Formula & System & Method & Remark & Result \\
\hline
melt-quenched amorphous InGaZnO4 (quench rate 3 K/ps) & O atom (bonded to 2 In and 1 Ga; 2.90 Å from the defect) at interstitial H (charge +1; as a hydroxyl; nearest metals Zn at 2.3 Å, In at 2.7 Å, In at 2.7 Å, In at 2.8 Å and Zn at 3.0 Å) & LAK on r2SCAN geometries & such values missed their lab check; a learned potential made the glass & oxygen-17 quadrupolar coupling C_Q 4.16 MHz \\
a-InGaZnO (In:Ga:Zn = 4:2:3) & O atom (bonded to 3 In and 1 Zn; 2.47 Å from the defect) at interstitial H (charge -1; as H on metal; nearest metals Ga at 1.8 Å, In at 1.8 Å, Zn at 2.5 Å, In at 2.8 Å and Ga at 2.8 Å) & DFT (r2SCAN) & such values missed their lab check; a learned potential made the glass; usually not the lowest form at this charge & oxygen-17 quadrupolar coupling C_Q 1.68 MHz; electric field gradient asymmetry parameter 0.66 \\
amorphous In-Zn mixed oxide with a molar In-to-Zn ratio of 5:1 & O atom (bonded to 3 In; to 4 In without the defect; 1.68 Å from the defect) at interstitial H (charge +1; as a hydroxyl; nearest metals In at 2.5 Å, In at 2.6 Å, In at 2.7 Å, In at 2.9 Å and In at 3.0 Å) & DFT (r2SCAN) & such values missed their lab check; a learned potential made the glass & oxygen-17 quadrupolar coupling C_Q 2.75 MHz; electric field gradient asymmetry parameter 0.81 \\
a-InGaZnO (In:Ga:Zn = 1:1:2) & O atom (bonded to 2 In and 2 Zn; 2.74 Å from the defect) at an O vacancy (charge +2; the missing O was bonded to 3 In and 1 Zn; nearest metals In at 2.1 Å, In at 2.2 Å, Zn at 2.4 Å, In at 2.8 Å and Zn at 3.5 Å) & DFT (r2SCAN) & such values missed their lab check; a learned potential made the glass; includes a lasting rearrangement of the glass & oxygen-17 quadrupolar coupling C_Q -1.54 MHz; electric field gradient asymmetry parameter 0.35 \\
a-InGaZnO (In:Ga:Zn = 2:2:1) & O atom (bonded to 2 In, 1 Ga and 1 Zn at 1.89 to 2.30 Å), quenched structure 5, no defects & DFT (r2SCAN) & such values missed their lab check; a learned potential made the glass; the sign means little, as η is near 1 & oxygen-17 quadrupolar coupling C_Q 2.35 MHz; electric field gradient asymmetry parameter 0.91 \\
amorphous In-Ga-Zn oxide (In:Ga:Zn = 2:1:1) & O atom (bonded to 2 In and 1 Zn at 1.96 to 2.09 Å), defect-free, quenched sample 4 & r2SCAN with semicore states & such values missed their lab check; a learned potential made the glass & oxygen-17 quadrupolar coupling C_Q 5.17 MHz \\
amorphous In-Ga mixed oxide with a molar In-to-Ga ratio of 3:1 & O atom (bonded to 3 In; 2.57 Å from the defect) at interstitial H (charge -1; as H on metal; nearest metals In at 1.9 Å, In at 2.0 Å, Ga at 3.0 Å, In at 3.1 Å and In at 3.4 Å) & HSE06 on r2SCAN geometries & such values missed their lab check; a learned potential made the glass; usually not the lowest form at this charge; includes a lasting rearrangement of the glass & oxygen-17 quadrupolar coupling C_Q 5.03 MHz \\
a-InGaZnO (In:Ga:Zn = 3:1:2) & O atom (bonded to 3 In and 1 Ga at 1.93 to 2.31 Å), quenched structure 5, no defects & DFT (r2SCAN) & such values missed their lab check; a learned potential made the glass & oxygen-17 quadrupolar coupling C_Q -2.61 MHz; electric field gradient asymmetry parameter 0.57 \\
amorphous In-Ga-Zn oxide (In:Ga:Zn = 1:4:1) & O atom (bonded to 3 Ga; 3.79 Å from the defect) (the 3rd highest in coupling of 3 such) at interstitial H (charge -1; as a hydroxyl; nearest metals Ga at 2.4 Å, In at 2.4 Å, Ga at 2.6 Å, Ga at 2.7 Å and Ga at 3.3 Å) & LAK on r2SCAN geometries & such values missed their lab check; a learned potential made the glass; metals trap two of the electrons, and in HSE06 such forms are almost never as stable as charge +1; includes a lasting rearrangement of the glass & oxygen-17 quadrupolar coupling C_Q 3.45 MHz \\
amorphous Ga2O3 & O atom (bonded to 3 Ga; 1.80 Å from the defect) at interstitial H (charge -1; as a hydroxyl; nearest metals Ga at 2.4 Å, Ga at 2.6 Å, Ga at 2.7 Å, Ga at 2.8 Å and Ga at 2.9 Å) & LAK on r2SCAN geometries & such values missed their lab check; a learned potential made the glass; metals trap two of the electrons, and in HSE06 such forms are almost never as stable as charge +1; includes a lasting rearrangement of the glass; the sign means little, as η is near 1 & oxygen-17 quadrupolar coupling C_Q -4.52 MHz \\
a-InGaZnO (In:Ga:Zn = 3:1:1) & O atom (bonded to 1 In, 1 Ga and 2 Zn; 3.54 Å from the defect) at interstitial H (charge -1; as a hydroxyl; nearest metals Ga at 2.5 Å, In at 2.7 Å, In at 3.0 Å, In at 3.0 Å and In at 3.3 Å) & HSE06 on r2SCAN geometries & such values missed their lab check; a learned potential made the glass; it may ionize in a larger cell; metals trap two of the electrons, and in HSE06 such forms are almost never as stable as charge +1; includes a lasting rearrangement of the glass & oxygen-17 quadrupolar coupling C_Q -1.68 MHz \\
amorphous In-Ga oxide (In:Ga = 1:1) & O atom (bonded to 3 In and 1 Ga; 3.93 Å from the defect) at an O vacancy holding one H (charge -1; as H on metal; the missing O was bonded to 3 In; nearest metals In at 1.7 Å, In at 1.9 Å, In at 2.4 Å, Ga at 3.4 Å and In at 3.4 Å) & LAK on r2SCAN geometries & such values missed their lab check; a learned potential made the glass; metals trap two of the electrons, and in HSE06 such forms are almost never as stable as charge +1 & oxygen-17 quadrupolar coupling C_Q -3.45 MHz \\